First-principles data

Pr₂Pd₂Pb in P4/mbm / r²SCAN / average net Bader charge per Pr atom: 1.50 e / average net Bader charge per Pd atom: -1.15 e / average net Bader charge per Pb atom: -0.70 e
CsTl3Br4 in Cmmm / r2SCAN+rVV10 / average net Bader charge per Cs atom: 0.82 e / average net Bader charge per Tl atom: 0.68 e / average net Bader charge per Br atom: -0.71 e
Y₄TeS₂ in R3̄m / r2SCAN+rVV10 / average net Bader charge per Y atom: 1.28 e / average net Bader charge per Te atom: -1.42 e / average net Bader charge per S atom: -1.84 e
TiPtZn in P6₃/mmc / r²SCAN / average net Bader charge per Ti atom: 1.35 e / average net Bader charge per Pt atom: -1.52 e / average net Bader charge per Zn atom: 0.17 e
chervetite (Pb₂V₂O₇) / r²SCAN / average net Bader charge per Pb atom: 1.53 e / average net Bader charge per V atom: 2.23 e / average net Bader charge per O atom: -1.08 e
KAgCu₂Te₂ in C2/m / r2SCAN+rVV10 / average net Bader charge per K atom: 0.80 e / average net Bader charge per Ag atom: 0.08 e / average net Bader charge per Cu atom: 0.18 e / average net Bader charge per Te atom: -0.62 e
Mg2TaIr3 in Cmmm / r²SCAN / average net Bader charge per Mg atom: 1.62 e / average net Bader charge per Ta atom: 1.70 e / average net Bader charge per Ir atom: -1.65 e
Ca₂Mg₃Au₂In in Cm / r²SCAN / average net Bader charge per Ca atom: 1.36 e / average net Bader charge per Mg atom: 1.13 e / average net Bader charge per Au atom: -2.69 e / average net Bader charge per In atom: -0.73 e
UIrSn in P6̄2m / r²SCAN / average net Bader charge per U atom: 1.51 e / average net Bader charge per Ir atom: -1.65 e / average net Bader charge per Sn atom: 0.14 e
Na₃NpSb₃Se₈ in R3̄m / r2SCAN+rVV10 / average net Bader charge per Na atom: 0.85 e / average net Bader charge per Np atom: 1.87 e / average net Bader charge per Sb atom: 1.09 e / average net Bader charge per Se atom: -0.96 e
C₁₇H₁₆ClN₂O₂P in P1̄ / r2SCAN+rVV10 / average net Bader charge per C atom: 0.00 e / average net Bader charge per H atom: 0.16 e / average net Bader charge per P atom: 3.49 e / average net Bader charge per O atom: -1.54 e / average net Bader charge per N atom: -1.37 e / average net Bader charge per Cl atom: -0.23 e
La₅SbTe₅ in C2/m / r2SCAN+rVV10 / average net Bader charge per La atom: 1.62 e / average net Bader charge per Sb atom: -1.71 e / average net Bader charge per Te atom: -1.28 e